Calculations on the (201) surface of La2Cu2In (space group P4/mbm) with r2SCAN yield an energy of adsorption of H2O (r²SCAN meta-GGA) of -0.81 eV, an energy of adsorption of NH3 (r²SCAN meta-GGA) of -0.82 eV and a ΔE_ad(H2O) − ΔE_ad(NH3) from DFT with r²SCAN of 0.010 eV. With r2SCAN, we obtain for Ba2Sc2O5 (space group Pbam) an enthalpy of formation of -3.42 eV/atom. Calculations on the (0001) surface of V2Cd2C (space group P-3m1) with r2SCAN yield a surface formation energy of 0.75 J m-2. Calculations on TbMo2SbO9 (space group C2/c) with r2SCAN yield a density of 5.02 g/cm³ and a signed distance to the hull of all other phases (positive above) of -13 meV/atom. With r²SCAN+U, we obtain for Mn8Sb15AsO33 (space group Pm) a cell volume per atom of 16.1 Å³/atom. With HSE06, we obtain for Ni11Fe2O14 (space group Pmma) a calculated VBM–CBM gap of 2.19 eV. With RPBE, we obtain for the (0001) surface of Ti2MoReRh2C3 (space group P63mc) a RPBE molecular adsorption energy of H2O of -0.17 eV. Calculations on LiZn2GaO4 (space group Pmn21) with r2SCAN yield a density of 5.00 g/cm³, a signed distance to the hull of all other phases (positive above) of 1 meV/atom and a cohesive energy of 4.27 eV/atom. Calculations on BaCaMgP2 (space group Cmc21) with DD-r²SCANH with spin-orbit coupling yield a calculated VBM–CBM gap of 1.74 eV. With HSE06, we obtain for SiTeSe (space group C2/m) a calculated min. direct gap of 1.75 eV and a calculated band-gap energy (incl. SOC) of 1.52 eV. With HSE06, we obtain for K3IrO5 (space group Immm) a calculated min. direct gap of 1.27 eV. Calculations on the (0001) facet of RbAc5P4Te2 (space group P-3m1) with r2SCAN yield a surface formation energy of 0.41 J m-2. With r²SCAN+rVV10, we obtain for Ra5Sb4Te3 (space group R-3m) a cell volume per atom of 42.6 Å³/atom. With r2SCAN, we obtain for SrAlGeH (space group P3m1) a density of 4.03 g/cm³, a signed distance to the hull of all other phases (positive above) of -60 meV/atom and a cohesive energy of 3.51 eV/atom. Calculations on PbCu5Pt2O12 (space group Pn-3) with r2SCAN yield a modulus of elasticity in shear of 60 GPa and a modulus of elasticity of 162 GPa. Calculations on the (001) facet of RhPd6Ag7Zn6 (space group Cm) with r2SCAN yield a surface formation energy of 1.02 J m-2.